Computed values

Within Boltzmann equation in r2SCAN+U, with La's mass set to 69.7, LaCrTeO₆ in P3̄1c (temperature: 300, mass of: La, mass: 69.7) is found to have a mean fractional linewidth ⟨Γ/ω⟩ at T = 300 K from the phonon BTE (r2SCAN+U, one element assigned a different mass) of 1.04 %, an off-diagonal fraction of the phonon thermal conductivity at 300 K in an r2SCAN+U BTE calculation with the mass of one atomic species changed of 4.02 %, a 4ph share of the total scattering rate of heat-carrying phonons at 300 K (r2SCAN+U phonon BTE, mass substitution on one element) of 3.0 % and a phonon MFP at 50% κ_L accumulation at 300 K from the r2SCAN+U BTE with the atomic mass of one element modified of 26.8 nm. Within Boltzmann equation in r2SCAN+U, with O's mass set to 51, VO in Pmmn (temperature: 300, mass of: O, mass: 51.0) is found to have a mean fractional linewidth ⟨Γ/ω⟩ at T = 300 K from the phonon BTE (r2SCAN+U, one element assigned a different mass) of 0.36 %, an off-diagonal fraction of the phonon thermal conductivity at 300 K in an r2SCAN+U BTE calculation with the mass of one atomic species changed of 0.23 %, a 4ph share of the total scattering rate of heat-carrying phonons at 300 K (r2SCAN+U phonon BTE, mass substitution on one element) of 15.2 % and a phonon MFP at 50% κ_L accumulation at 300 K from the r2SCAN+U BTE with the atomic mass of one element modified of 39.8 nm. inverse trirutile Cr₂WO₆ in P4₂/mnm (temperature: 300, grain: 50, mass of: W, mass: 52.0) was studied in Boltzmann equation in r2SCAN+U, with W's mass set to 52, where its mean fractional linewidth ⟨Γ/ω⟩ at T = 300 K from the phonon BTE (r2SCAN+U, one element assigned a different mass) equals 0.86 %, its off-diagonal fraction of the phonon thermal conductivity at 300 K in an r2SCAN+U BTE calculation with the mass of one atomic species changed equals 1.38 %, its 4ph share of the total scattering rate of heat-carrying phonons at 300 K (r2SCAN+U phonon BTE, mass substitution on one element) equals 2.6 % and its phonon MFP at 50% κ_L accumulation at 300 K from the r2SCAN+U BTE with the atomic mass of one element modified equals 82.4 nm. CrSbO₄ in I4₁md (temperature: 300, mass of: Sb, mass: 52.0) was studied in Boltzmann equation in r2SCAN+U, with Sb's mass set to 52, where its mean fractional linewidth ⟨Γ/ω⟩ at T = 300 K from the phonon BTE (r2SCAN+U, one element assigned a different mass) equals 0.53 %, its off-diagonal fraction of the phonon thermal conductivity at 300 K in an r2SCAN+U BTE calculation with the mass of one atomic species changed equals 2.05 %, its 4ph share of the total scattering rate of heat-carrying phonons at 300 K (r2SCAN+U phonon BTE, mass substitution on one element) equals 3.0 % and its phonon MFP at 50% κ_L accumulation at 300 K from the r2SCAN+U BTE with the atomic mass of one element modified equals 87.3 nm. Within Boltzmann equation in r2SCAN+U, with Gd's mass set to 55.9, GdCuO₂ in R3̄m (temperature: 300, mass of: Gd, mass: 55.9) is found to have a mean fractional linewidth ⟨Γ/ω⟩ at T = 300 K from the phonon BTE (r2SCAN+U, one element assigned a different mass) of 1.60 %, an off-diagonal fraction of the phonon thermal conductivity at 300 K in an r2SCAN+U BTE calculation with the mass of one atomic species changed of 1.00 %, a 4ph share of the total scattering rate of heat-carrying phonons at 300 K (r2SCAN+U phonon BTE, mass substitution on one element) of 13.0 % and a phonon MFP at 50% κ_L accumulation at 300 K from the r2SCAN+U BTE with the atomic mass of one element modified of 89.2 nm. Within Boltzmann equation in r2SCAN+U, with Cr's mass set to 103, GaCrTeO₆ in P4₂nm (temperature: 300, mass of: Cr, mass: 103.0) is found to have a mean fractional linewidth ⟨Γ/ω⟩ at T = 300 K from the phonon BTE (r2SCAN+U, one element assigned a different mass) of 0.79 %, an off-diagonal fraction of the phonon thermal conductivity at 300 K in an r2SCAN+U BTE calculation with the mass of one atomic species changed of 1.24 %, a 4ph share of the total scattering rate of heat-carrying phonons at 300 K (r2SCAN+U phonon BTE, mass substitution on one element) of 3.1 % and a phonon MFP at 50% κ_L accumulation at 300 K from the r2SCAN+U BTE with the atomic mass of one element modified of 81.8 nm. Within Boltzmann equation in r2SCAN+U, with Mo's mass set to 27, MgMo₂O₄ in Fd3̄m (temperature: 300, mass of: Mo, mass: 27.0) is found to have a mean fractional linewidth ⟨Γ/ω⟩ at T = 300 K from the phonon BTE (r2SCAN+U, one element assigned a different mass) of 0.45 %, an off-diagonal fraction of the phonon thermal conductivity at 300 K in an r2SCAN+U BTE calculation with the mass of one atomic species changed of 2.40 %, a 4ph share of the total scattering rate of heat-carrying phonons at 300 K (r2SCAN+U phonon BTE, mass substitution on one element) of 12.0 % and a phonon MFP at 50% κ_L accumulation at 300 K from the r2SCAN+U BTE with the atomic mass of one element modified of 84.0 nm. Mg₄VO₅ in C2/m (temperature: 300, mass of: V, mass: 24.3) was studied in Boltzmann equation in r2SCAN+U, with V's mass set to 24.3, where its mean fractional linewidth ⟨Γ/ω⟩ at T = 300 K from the phonon BTE (r2SCAN+U, one element assigned a different mass) equals 0.61 %, its off-diagonal fraction of the phonon thermal conductivity at 300 K in an r2SCAN+U BTE calculation with the mass of one atomic species changed equals 2.12 %, its 4ph share of the total scattering rate of heat-carrying phonons at 300 K (r2SCAN+U phonon BTE, mass substitution on one element) equals 8.6 % and its phonon MFP at 50% κ_L accumulation at 300 K from the r2SCAN+U BTE with the atomic mass of one element modified equals 39.2 nm. BaMn₂O(AsO₄)₂ in C2 (temperature: 300, mass of: As, mass: 31.0) was studied in Boltzmann equation in r2SCAN+U, with As's mass set to 31, where its mean fractional linewidth ⟨Γ/ω⟩ at T = 300 K from the phonon BTE (r2SCAN+U, one element assigned a different mass) equals 1.98 %, its off-diagonal fraction of the phonon thermal conductivity at 300 K in an r2SCAN+U BTE calculation with the mass of one atomic species changed equals 7.53 %, its 4ph share of the total scattering rate of heat-carrying phonons at 300 K (r2SCAN+U phonon BTE, mass substitution on one element) equals 7.4 % and its phonon MFP at 50% κ_L accumulation at 300 K from the r2SCAN+U BTE with the atomic mass of one element modified equals 22.7 nm. Within Boltzmann equation in r2SCAN+U+rVV10, with Zr's mass set to 178.5, ZrVCl₆ in P3̄1c (temperature: 300, mass of: Zr, mass: 178.5) is found to have a mean fractional linewidth ⟨Γ/ω⟩ at T = 300 K from the phonon BTE (r2SCAN+U, one element assigned a different mass) of 1.90 %, an off-diagonal fraction of the phonon thermal conductivity at 300 K in an r2SCAN+U BTE calculation with the mass of one atomic species changed of 6.00 %, a 4ph share of the total scattering rate of heat-carrying phonons at 300 K (r2SCAN+U phonon BTE, mass substitution on one element) of 12.0 % and a phonon MFP at 50% κ_L accumulation at 300 K from the r2SCAN+U BTE with the atomic mass of one element modified of 18.1 nm. Within Boltzmann equation in r2SCAN+U, with Mg's mass set to 50.9, MgVO3 in Cmcm (temperature: 300, mass of: Mg, mass: 50.9) is found to have a mean fractional linewidth ⟨Γ/ω⟩ at T = 300 K from the phonon BTE (r2SCAN+U, one element assigned a different mass) of 2.08 %, an off-diagonal fraction of the phonon thermal conductivity at 300 K in an r2SCAN+U BTE calculation with the mass of one atomic species changed of 2.78 %, a 4ph share of the total scattering rate of heat-carrying phonons at 300 K (r2SCAN+U phonon BTE, mass substitution on one element) of 18.7 % and a phonon MFP at 50% κ_L accumulation at 300 K from the r2SCAN+U BTE with the atomic mass of one element modified of 68.0 nm. Within Boltzmann equation in r2SCAN+U+rVV10, with Ir's mass set to 117, FeIrBr₆ in C2 (temperature: 300, mass of: Ir, mass: 117.0) is found to have a mean fractional linewidth ⟨Γ/ω⟩ at T = 300 K from the phonon BTE (r2SCAN+U, one element assigned a different mass) of 1.28 %, an off-diagonal fraction of the phonon thermal conductivity at 300 K in an r2SCAN+U BTE calculation with the mass of one atomic species changed of 1.84 %, a 4ph share of the total scattering rate of heat-carrying phonons at 300 K (r2SCAN+U phonon BTE, mass substitution on one element) of 8.6 % and a phonon MFP at 50% κ_L accumulation at 300 K from the r2SCAN+U BTE with the atomic mass of one element modified of 29.7 nm. Within Boltzmann equation in r2SCAN+U, with Ni's mass set to 209, Bi₂NiO₆ in P4₂/mnm (temperature: 300, mass of: Ni, mass: 209.0) is found to have a mean fractional linewidth ⟨Γ/ω⟩ at T = 300 K from the phonon BTE (r2SCAN+U, one element assigned a different mass) of 1.14 %, an off-diagonal fraction of the phonon thermal conductivity at 300 K in an r2SCAN+U BTE calculation with the mass of one atomic species changed of 2.08 %, a 4ph share of the total scattering rate of heat-carrying phonons at 300 K (r2SCAN+U phonon BTE, mass substitution on one element) of 8.5 % and a phonon MFP at 50% κ_L accumulation at 300 K from the r2SCAN+U BTE with the atomic mass of one element modified of 48.1 nm. Within Boltzmann equation in r2SCAN+U, with Bi's mass set to 55.8, BiFeO4 in I41md (temperature: 300, mass of: Bi, mass: 55.8) is found to have a mean fractional linewidth ⟨Γ/ω⟩ at T = 300 K from the phonon BTE (r2SCAN+U, one element assigned a different mass) of 1.59 %, an off-diagonal fraction of the phonon thermal conductivity at 300 K in an r2SCAN+U BTE calculation with the mass of one atomic species changed of 4.18 %, a 4ph share of the total scattering rate of heat-carrying phonons at 300 K (r2SCAN+U phonon BTE, mass substitution on one element) of 5.2 % and a phonon MFP at 50% κ_L accumulation at 300 K from the r2SCAN+U BTE with the atomic mass of one element modified of 35.6 nm. CrTiSbO₆ in P4₂nm (temperature: 300, mass of: Sb, mass: 50.0) was studied in Boltzmann equation in r2SCAN+U, with Sb's mass set to 50, where its mean fractional linewidth ⟨Γ/ω⟩ at T = 300 K from the phonon BTE (r2SCAN+U, one element assigned a different mass) equals 0.95 %, its off-diagonal fraction of the phonon thermal conductivity at 300 K in an r2SCAN+U BTE calculation with the mass of one atomic species changed equals 2.33 %, its 4ph share of the total scattering rate of heat-carrying phonons at 300 K (r2SCAN+U phonon BTE, mass substitution on one element) equals 3.4 % and its phonon MFP at 50% κ_L accumulation at 300 K from the r2SCAN+U BTE with the atomic mass of one element modified equals 62.0 nm. MgNi4O8 in R-3m (temperature: 300, mass of: Mg, mass: 184.0) was studied in Boltzmann equation in r2SCAN+U, with Mg's mass set to 184, where its mean fractional linewidth ⟨Γ/ω⟩ at T = 300 K from the phonon BTE (r2SCAN+U, one element assigned a different mass) equals 0.75 %, its off-diagonal fraction of the phonon thermal conductivity at 300 K in an r2SCAN+U BTE calculation with the mass of one atomic species changed equals 1.88 %, its 4ph share of the total scattering rate of heat-carrying phonons at 300 K (r2SCAN+U phonon BTE, mass substitution on one element) equals 4.5 % and its phonon MFP at 50% κ_L accumulation at 300 K from the r2SCAN+U BTE with the atomic mass of one element modified equals 40.3 nm. Within Boltzmann equation in r2SCAN+U, with Mo's mass set to 183.8, WMoO₄ in Cmmm (temperature: 300, mass of: Mo, mass: 183.8) is found to have a mean fractional linewidth ⟨Γ/ω⟩ at T = 300 K from the phonon BTE (r2SCAN+U, one element assigned a different mass) of 0.89 %, an off-diagonal fraction of the phonon thermal conductivity at 300 K in an r2SCAN+U BTE calculation with the mass of one atomic species changed of 0.48 %, a 4ph share of the total scattering rate of heat-carrying phonons at 300 K (r2SCAN+U phonon BTE, mass substitution on one element) of 3.5 % and a phonon MFP at 50% κ_L accumulation at 300 K from the r2SCAN+U BTE with the atomic mass of one element modified of 81.0 nm. Within Boltzmann equation in r2SCAN+U, with Ta's mass set to 92.9, Cu2Ta2O7 in P-1 (temperature: 300, grain: 50, mass of: Ta, mass: 92.9) is found to have a mean fractional linewidth ⟨Γ/ω⟩ at T = 300 K from the phonon BTE (r2SCAN+U, one element assigned a different mass) of 3.53 %, an off-diagonal fraction of the phonon thermal conductivity at 300 K in an r2SCAN+U BTE calculation with the mass of one atomic species changed of 25.09 %, a 4ph share of the total scattering rate of heat-carrying phonons at 300 K (r2SCAN+U phonon BTE, mass substitution on one element) of 19.2 % and a phonon MFP at 50% κ_L accumulation at 300 K from the r2SCAN+U BTE with the atomic mass of one element modified of 10.4 nm. Within Boltzmann equation in r2SCAN+U, with Ni's mass set to 180, B-site ordered inverse spinel NiFe₂O₄ in P4₁22 (temperature: 300, mass of: Ni, mass: 180.0) is found to have a mean fractional linewidth ⟨Γ/ω⟩ at T = 300 K from the phonon BTE (r2SCAN+U, one element assigned a different mass) of 1.40 %, an off-diagonal fraction of the phonon thermal conductivity at 300 K in an r2SCAN+U BTE calculation with the mass of one atomic species changed of 2.00 %, a 4ph share of the total scattering rate of heat-carrying phonons at 300 K (r2SCAN+U phonon BTE, mass substitution on one element) of 4.0 % and a phonon MFP at 50% κ_L accumulation at 300 K from the r2SCAN+U BTE with the atomic mass of one element modified of 276.6 nm. delafossite CuFeO₂ in R3̄m (temperature: 300, mass of: Cu, mass: 16.0) was studied in Boltzmann equation in r2SCAN+U, with Cu's mass set to 16, where its mean fractional linewidth ⟨Γ/ω⟩ at T = 300 K from the phonon BTE (r2SCAN+U, one element assigned a different mass) equals 1.80 %, its off-diagonal fraction of the phonon thermal conductivity at 300 K in an r2SCAN+U BTE calculation with the mass of one atomic species changed equals 1.00 %, its 4ph share of the total scattering rate of heat-carrying phonons at 300 K (r2SCAN+U phonon BTE, mass substitution on one element) equals 14.0 % and its phonon MFP at 50% κ_L accumulation at 300 K from the r2SCAN+U BTE with the atomic mass of one element modified equals 117.1 nm. Within Boltzmann equation in r2SCAN+U, with Pb's mass set to 51, tetragonal perovskite PbVO₃ (temperature: 300, mass of: Pb, mass: 51.0) is found to have a mean fractional linewidth ⟨Γ/ω⟩ at T = 300 K from the phonon BTE (r2SCAN+U, one element assigned a different mass) of 1.61 %, an off-diagonal fraction of the phonon thermal conductivity at 300 K in an r2SCAN+U BTE calculation with the mass of one atomic species changed of 1.61 %, a 4ph share of the total scattering rate of heat-carrying phonons at 300 K (r2SCAN+U phonon BTE, mass substitution on one element) of 6.3 % and a phonon MFP at 50% κ_L accumulation at 300 K from the r2SCAN+U BTE with the atomic mass of one element modified of 34.1 nm.